Formula  Functional  min. optical phonon freq. at Γ (imag. as negative) [1/cm]
fluorite-type CoSi2  DFT (LDA)  345.2